First-principles data

| formula | space group | system | functional | remark | result |
|---|---|---|---|---|---|
| Co (cobalt metal) | No. 194 | substitutional Ru on the Co site at a prismatic ⟨a⟩ edge dislocation, b = 1/3⟨11-20⟩, line direction [0001], slip plane (11̄00), one defect per 8.2 Å of dislocation line | r²SCAN on RPBE geometries | this method missed its lab check in other metals; this method wrongly puts fcc cobalt below hcp | dislocation binding energy E_b (E_b > 0 means attraction) 0.59 eV |
| Si (elemental silicon) | No. 227 | Cu on an interstitial site at the Frank sessile partial dislocation of interstitial type, Burgers vector 1/3⟨111⟩, line along ⟨110⟩, fault plane (111), core structure: 5/7 ring, with every atom fourfold, one defect per 15.4 Å of line | r2SCAN meta-GGA | this method missed its lab check | binding energy to the dislocation in charge state +1 (positive = attractive) 0.60 eV; binding energy to the dislocation in charge state 0 (positive = attractive) 0.86 eV |
| AlN | P63mc | In on Al's site at the threading edge (a-type) dislocation, Burgers vector 1/3⟨11-20⟩, line along [0001], glide plane (1-100), core structure: 4 ring, one defect per 10.0 Å of line | r2SCAN meta-GGA | this method missed its lab check in Si; the clean core has a lower form, which was corrected for | dislocation binding energy for a Fermi level 0.56 eV above the valence band maximum, positive if attractive 1.89 eV; dislocation binding energy for a Fermi level 3.09 eV above the valence band maximum, positive if attractive 1.89 eV |
| SiC (carborundum) | No. 186 | substitutional In on the Si site at the C core of the basal 90° Shockley partial dislocation, 4H polytype, Burgers vector 1/3⟨1-100⟩, line along ⟨11-20⟩, glide plane (0001), core structure: glide set, with the double-period reconstruction, one defect per 12.3 Å of line | r2SCAN meta-GGA | this method missed its lab check in Si | binding energy to the dislocation in charge state -1 (positive = attractive) 1.17 eV; binding energy to the dislocation in charge state 0 (positive = attractive) 1.33 eV |
| Ir (iridium) | No. 225 | Mg_Ir at the 60° 1/2⟨110⟩ dislocation, dislocation with b = 1/2⟨110⟩ lying along ⟨110⟩ in the (111) slip plane, defect–image distance 8.1 Å along the line | RPBE on PBEsol geometries | the same calculation in r2SCAN missed its lab check in other metals | dislocation binding energy E_b (E_b > 0 means attraction) 0.69 eV |
| InP | F-43m | Si on In's site at the In core of the 30° Shockley partial, Burgers vector 1/6⟨112⟩, line along ⟨110⟩, glide plane (111), core structure: glide set, with its core atoms paired along the line, one defect per 16.7 Å of line | r2SCAN meta-GGA | this method missed its lab check in Si; includes the potential of a charged line, which depends on the cell | dislocation binding energy for a Fermi level 0.56 eV above the valence band maximum, positive if attractive 0.71 eV; dislocation binding energy for a Fermi level 1.01 eV above the valence band maximum, positive if attractive 0.71 eV |
| GaAs (gallium(III) arsenide) | No. 216 | Si_Ga at the As core of the 90° Shockley partial dislocation, Burgers vector 1/6⟨112⟩, line along ⟨110⟩, glide plane (111), core structure: glide set, with the double-period reconstruction, one defect per 16.0 Å of line | r2SCAN meta-GGA | this method missed its lab check in Si; includes the potential of a charged line, which depends on the cell | dislocation binding energy for a Fermi level 0.2 eV above the valence band maximum, positive if attractive 0.04 eV; dislocation binding energy for a Fermi level 0.82 eV above the valence band maximum, positive if attractive 1.35 eV |
| Ge (germanium) | No. 227 | Cu interstitial at the perfect screw dislocation, Burgers vector 1/2⟨110⟩, line along ⟨110⟩, core structure: glide set, reconstructed with a double period, one defect per 16.1 Å of line | r2SCAN meta-GGA | this method missed its lab check in Si; the clean core has a lower form, which was corrected for; the clean dislocation would itself be charged | binding energy to the dislocation in charge state +1 (positive = attractive) 0.60 eV |
| W | Im-3m | Bi on W's site at the 1/2⟨111⟩ edge dislocation, Burgers vector 1/2⟨111⟩, line along ⟨112⟩, glide plane (110), one defect per 7.7 Å of line | DFT (PBEsol) | the same calculation in r2SCAN missed its lab check | dislocation binding energy E_b (E_b > 0 means attraction) 2.49 eV |
| Rh (metallic rhodium) | No. 225 | substitutional Ga on the Rh site at the 1/2⟨110⟩ edge dislocation, dislocation with b = 1/2⟨110⟩ lying along ⟨112⟩ in the (111) slip plane, defect–image distance 9.3 Å along the line | RPBE on PBEsol geometries | the same calculation in r2SCAN missed its lab check in other metals | dislocation binding energy E_b (E_b > 0 means attraction) 0.28 eV |
| Al | Fm-3m | P on Al's site at the 1/2⟨110⟩ 60° dislocation, Burgers vector 1/2⟨110⟩, line along ⟨110⟩, glide plane (111), one defect per 8.5 Å of line | DFT (PBEsol) | the same calculation in r2SCAN missed its lab check | dislocation binding energy E_b (E_b > 0 means attraction) 0.27 eV |
| Cu (copper) | No. 225 | Sb_Cu at the 60° 1/2⟨110⟩ dislocation, dislocation with b = 1/2⟨110⟩ lying along ⟨110⟩ in the (111) slip plane, defect–image distance 7.6 Å along the line | RPBE on PBEsol geometries | the same calculation in r2SCAN missed its lab check | dislocation binding energy E_b (E_b > 0 means attraction) 0.38 eV |
| Mo (molybdenum) | No. 229 | substitutional Pd on the Mo site at the 1/2⟨111⟩ screw dislocation, Burgers vector b = 1/2⟨111⟩, ξ = ⟨111⟩, linear defect density of 1 per 8.1 Å | r²SCAN on PBEsol geometries | this method missed its lab check in other metals | dislocation binding energy E_b (E_b > 0 means attraction) 1.01 eV |
| GaP | F-43m | Be on Ga's site at the perfect screw dislocation, Burgers vector 1/2⟨110⟩, line along ⟨110⟩, core structure: glide set, reconstructed with a double period, one defect per 15.4 Å of line | HSE06 on r²SCAN geometries | the same calculation in r2SCAN missed its lab check in Si | binding energy to the dislocation in charge state -1 (positive = attractive) 0.10 eV |
| Ru (ruthenium metal) | No. 194 | substitutional Cu on the Ru site at a prismatic ⟨a⟩ edge dislocation, b = 1/3⟨11-20⟩, line direction [0001], slip plane (11̄00), one defect per 8.5 Å of dislocation line | RPBE on PBEsol geometries | the same calculation in r2SCAN missed its lab check in other metals | dislocation binding energy E_b (E_b > 0 means attraction) 0.74 eV |
| GaN (gallium(III) nitride) | No. 186 | interstitial F at the threading screw (c-type) dislocation, [0001] Burgers vector, [0001] line, energetically preferred core among those found, defect–defect distance along the line 10.4 Å | HSE06 on r²SCAN geometries | the same calculation in r2SCAN missed its lab check in Si; the core shifts or is rebuilt, so it depends on the defects' spacing | dislocation binding energy for a Fermi level 1.36 eV above the valence band maximum, positive if attractive 3.53 eV; dislocation binding energy for a Fermi level 3.07 eV above the valence band maximum, positive if attractive 1.79 eV |
| Ta (tantalum metal) | No. 229 | substitutional P on the Ta site at the 1/2⟨111⟩ screw dislocation, Burgers vector b = 1/2⟨111⟩, ξ = ⟨111⟩, linear defect density of 1 per 8.5 Å | r²SCAN on PBEsol geometries | this method missed its lab check | dislocation binding energy E_b (E_b > 0 means attraction) 0.90 eV |